r2SCAN ΔSCF on r2SCAN+rVV10 geometries run on bare (100) face of diamond, reconstructed 2×1 with symmetric dimers, Hf atom (in C8H23HfN4; bonded to 4 N, and to C of the surface) of reacted Hf(NMe2)4 (split into C8H23HfN4 (on C) and H (on C)), at a coverage of 0.99/nm² (remark: not checked against measurements; other products may be lower; less sure for a transition metal in a compound) finished: Hf 4f7/2 BE shift vs. Hf coordinated by 4 N in a free TDMAH molecule = 0.46 eV, initial-state component of the Hf 4f7/2 CLS relative to Hf bonded to 4 N in gaseous TDMAH = 1.66 eV, ΔBE_FS of Hf 4f7/2 relative to Hf bonded to 4 N in gaseous Hf(NMe2)4 = -1.20 eV
PBEsol ΔSCF on r2SCAN+rVV10 geometries run on monoclinic HfO2(-111) fluorinated to 18.3 F atoms/nm², surface Hf atom (bonded to 5 F and 2 O, and to N of the adsorbate; 1.1 Å below the adsorbate-free surface's top heavy atom) beside intact adsorbed Zr(NMe2)4, at a coverage of 0.76/nm² (remark: its lab check passed, but had no case like this; the surface is metastable, as it has a lower form; a bond of the surface opens; less sure for a transition metal in a compound) finished: Hf 4f7/2 core-level shift with respect to the substrate line = 1.25 eV
HSE06 ΔSCF on r2SCAN+rVV10 geometries run on clean monoclinic ZrO2(-111) surface, Hf atom (bonded to 4 I, and to 2 O of the surface) of intact adsorbed HfI4, at a coverage of 0.75/nm² (remark: not checked against measurements; less sure for a transition metal in a compound) finished: Hf 4f7/2 binding energy shift relative to Hf bonded to 4 I in gas-phase HfI4 = -1.63 eV
PBEsol ΔSCF on r2SCAN+rVV10 geometries run on hydroxylated wurtzite ZnO(10-10), with 3.0 terminal OH, 3.0 bridging OH and 3.0 H2O per nm² of surface, Hf atom (in C9H24HfN3; bonded to 3 N, and to 2 O of the surface) of the adsorbed product of the step O-H* + Hf(NEtMe)4 → O-Hf(NEtMe)3* + HNEtMe, at a coverage of 0.75/nm² (remark: not checked against measurements; the product may have lower forms; less sure for a transition metal in a compound) finished: Hf 4f7/2 XPS chemical shift vs. Hf bonded to 4 N in TEMAHf vapor = -0.32 eV
r2SCAN ΔSCF on r2SCAN+rVV10 geometries run on hydroxylated MgO(111), with 13.1 bridging OH per nm², Hf atom (bonded to 4 N, and to O of the surface) of intact adsorbed Hf(NMe2)4, coverage 1.09 per nm² (remark: not checked against measurements; less sure for a transition metal in a compound) finished: Hf 4f7/2 BE shift vs. Hf coordinated by 4 N in a free TDMAH molecule = -1.43 eV, initial-state component of the Hf 4f7/2 CLS relative to Hf bonded to 4 N in gaseous TDMAH = -0.62 eV, ΔBE_FS of Hf 4f7/2 relative to Hf bonded to 4 N in gaseous Hf(NMe2)4 = -0.81 eV
r2SCAN ΔSCF on r2SCAN+rVV10 geometries run on hydroxylated α-Al2O3(0001), with 15.3 bridging OH per nm², Hf atom (in a molecule with no bond to the surface; bonded to O and 11 C) of intact adsorbed Hf(MeCp)2Me(OMe), coverage 0.73 per nm² (remark: not checked against measurements; less sure for a transition metal in a compound) finished: core-level Hf 4f7/2 binding-energy shift (relative to Hf bonded to O and 11 C in gaseous Hf(MeCp)2Me(OMe)) = -0.62 eV, initial-state part of the Hf 4f7/2 shift (relative to Hf bonded to O and 11 C in gaseous Hf(MeCp)2Me(OMe)) = 0.03 eV, final-state (screening) part of the Hf 4f7/2 shift (relative to Hf bonded to O and 11 C in gaseous Hf(MeCp)2Me(OMe)) = -0.65 eV
r2SCAN ΔSCF on r2SCAN+rVV10 geometries run on bare Al(111), Hf atom (bonded to 3 N and 5 C) of intact adsorbed HfCp(NMe2)3, coverage 0.91 per nm² (remark: not checked against measurements; the hole is probably overscreened in this small cell; a charge-transfer final state, so the main line may lie higher; less sure for a transition metal in a compound) finished: core-level Hf 4f7/2 binding-energy shift (relative to Hf bonded to 3 N and 5 C in gaseous HfCp(NMe2)3, after adding the adsorbate-free surface's work function) = 0.17 eV, final-state (screening) part of the Hf 4f7/2 shift (relative to Hf bonded to 3 N and 5 C in gaseous HfCp(NMe2)3, after adding the adsorbate-free surface's work function) = -1.88 eV
PBEsol ΔSCF on r2SCAN+rVV10 geometries run on amorphous Si2N2O terminated with 1.7 NH2, 3.4 OH and 3.4 NH per nm², Hf atom (bonded to 4 O, and to O of the surface) of intact adsorbed Hf(OMe)4, at a coverage of 0.85/nm² (remark: not checked against measurements; one small patch, and a learned potential made the glass; the surface is metastable, as it has a lower form; less sure for a transition metal in a compound) finished: core-level hafnium 4f7/2 binding-energy shift relative to Hf bonded to 4 O in gaseous Hf(OMe)4 = -0.30 eV
PBEsol ΔSCF on r2SCAN+rVV10 geometries run on clean Pt(111), Hf atom (bonded to 4 Cl, and to 2 Pt of the surface) of intact adsorbed HfCl4, at a coverage of 0.94/nm² (remark: not checked against measurements; less sure for a transition metal in a compound) finished: shift in Hf 4f7/2 core ionisation energy (binding energy plus adsorbate-free surface work function) relative to hafnium attached to 4 Cl in HfCl4 gas = -2.51 eV
HSE06 ΔSCF on r2SCAN+rVV10 geometries run on clean rutile TiO2(110), Hf atom (in C6H18HfN3; bonded to 3 N, and to 3 O of the surface) of reacted Hf(NMe2)4 (split into C6H18HfN3 (on O and Ti) and C2H6N (on Ti)), at a coverage of 0.87/nm² (remark: not checked against measurements; other products may be lower; less sure for a transition metal in a compound) finished: Hf 4f7/2 BE shift vs. Hf coordinated by 4 N in a free TDMAH molecule = 1.90 eV
PBEsol ΔSCF on r2SCAN+rVV10 geometries run on amorphous SiO2 with a surface fluorine density of 4.1 nm⁻², Hf atom (bonded to 4 N, and to O of the surface) of intact adsorbed Hf(NEtMe)4, at a coverage of 0.69/nm² (remark: not checked against measurements; one small patch, and a learned potential made the glass; the surface is metastable, as it has a lower form; less sure for a transition metal in a compound) finished: Hf 4f7/2 XPS chemical shift vs. Hf bonded to 4 N in TEMAHf vapor = 1.04 eV
PBEsol ΔSCF on r2SCAN+rVV10 geometries run on β-Si3N4(0001) with 6.0 F and 6.0 NH per nm², Hf atom (bonded to 4 Br, and to F of the surface) of intact adsorbed HfBr4, at a coverage of 0.67/nm² (remark: not checked against measurements; less sure for a transition metal in a compound) finished: Hf 4f7/2 binding energy shift relative to Hf bonded to 4 Br in gas-phase HfBr4 = -1.03 eV